junction of two C11b WSi2(110) leads separated by 7 atomic planes of N-terminated NaCl-type TaN(111), bottom-up layer order, 3:7:3 surface meshes in the common cell, largest strain 3.4%, in-plane misorientation of close-packed rows 19° between layers 1 and 2 and 19° between layers 2 and 3 / PBEsol + Landauer transport (remark: the same calculation in r2SCAN missed its lab check on sharp joins of pure metals; an idealized interface; a layer is distorted or partly rebuilt; sensitive to the cell, as the crystal has few channels) / specific resistance: 35.9 fΩ m² / Landauer conductance per area: 0.02328 ×10¹⁵ S/m²
(11-28) twin boundary of TaN with the WC structure / r2SCAN + Landauer transport (remark: this method missed its lab check on pure metals' clean boundaries; sensitive to the cell, as the crystal has few channels) / specific resistance: 61.7 fΩ m² / mean electron reflection probability: 59.7 % / Landauer conductance per area: 0.009682 ×10¹⁵ S/m²